With MACE-MPA-0 (machine-learned potential), we obtain for AgAuCu3Dy in R3m, no. 160 a bulk modulus of 102 GPa.
Calculations on CdHgS4Zn2 in Pm, no. 6 with GGA-PBEsol yield a bulk modulus of 68 GPa.
Calculations on Fe9Al2In in P-3m1 with PET-OMat-S (machine-learned potential) yield a bulk modulus of 135 GPa.
With GGA-PBEsol, we obtain for Co3MoSi2 in P4/mmm, no. 123 (same cell size and shape as MoRu3Si2) a bulk modulus of 109 GPa.
Calculations on Ag2Cu3NiSn2 in Pm, no. 6 with PET-OMat-S (machine-learned potential) yield a bulk modulus of 98 GPa.
Calculations on FeSn4 in P4/mcc, no. 124 with GGA-PBEsol yield a bulk modulus of 68 GPa.
Calculations on MnV in Pm-3m, no. 221 with GGA-PBEsol yield a bulk modulus of 265 GPa.
With r²SCAN, we obtain for FeInNbRu in F-43m, no. 216 a bulk modulus of 217 GPa.
Calculations on Pb2Cd3SnSe6 in P3m1 with PET-OMAD-S (machine-learned potential) yield a bulk modulus of 57 GPa.
Calculations on AsBaO6Sb in P312, no. 149 with MACE-MPA-0 (machine-learned potential) yield a bulk modulus of 92 GPa.
With PET-OMat-S (machine-learned potential), we obtain for FePd2Ti in I4/mmm, no. 139 a bulk modulus of 124 GPa.
Calculations on C2InPbSc4 in P-6m2, no. 187 with r²SCAN yield a bulk modulus of 93 GPa.
With SevenNet-0 (machine-learned potential), we obtain for Co3Ru4Cu5 in P3m1 a bulk modulus of 167 GPa.
Calculations on BaNiPb2 in Cmcm with r²SCAN yield a bulk modulus of 50 GPa.
Calculations on Rh7Zn in Fm-3m, no. 225 with HSE yield a bulk modulus of 266 GPa.
With PET-OMat-S+D3(BJ) (machine-learned potential), we obtain for Ge3NiPt2Ti3 in P3m1, no. 156 a bulk modulus of 158 GPa.
Calculations on Sn6H16O4P2 in P-1 with rVV10 yield a bulk modulus of 12 GPa.
With r²SCAN, we obtain for AlPt in P6_3/mmc, no. 194 a bulk modulus of 160 GPa.
With GGA-PBEsol, we obtain for Rb2AlF6 in P-3m1 (at 15 GPa) a bulk modulus of 102 GPa.
With GGA-PBEsol, we obtain for BaS3Sn in Pm-3m, no. 221 (at 12 GPa) a bulk modulus of 114 GPa.
With MACE-MPA-0 (machine-learned potential), we obtain for Co7Sn3 in C2/m, no. 12 a bulk modulus of 162 GPa.
With HSE, we obtain for LiNiScSi in F-43m, no. 216 a bulk modulus of 118 GPa.
Calculations on Ag3F7Zr in R3m, no. 160 with PET-MAD-S 1.6 (machine-learned potential) yield a bulk modulus of 59 GPa.
With DFT-LDA, we obtain for CaTiCl6 in R-3 a bulk modulus of 30 GPa.
With SevenNet-0 (machine-learned potential), we obtain for Au4Ca5Ga in P4/mmm, no. 123 a bulk modulus of 47 GPa.
With PET-OMat-S (machine-learned potential), we obtain for AsSc4Te2Ti in P2/m, no. 10 (remark: not the ground state) a bulk modulus of 60 GPa.
With r²SCAN, we obtain for Br2CsF4Rb in R-3m, no. 166 a bulk modulus of 21 GPa.
Calculations on CoGaRhTi in F-43m, no. 216 with r²SCAN (remark: not the ground state) yield a bulk modulus of 192 GPa.
Calculations on NaCl-type neptunium nitride with GGA-PBEsol yield a bulk modulus of 201 GPa.
Calculations on MoS7TeW3 in P3m1, no. 156 with r²SCAN+D3(BJ) yield a bulk modulus of 59 GPa.
With r²SCAN, we obtain for O4PbSr3 in Pm-3m, no. 221 (same cell size and shape as Sr3CaO4) a bulk modulus of 120 GPa.
Calculations on PbCdSeTe in P2/m with PET-OMat-S (machine-learned potential) yield a bulk modulus of 45 GPa.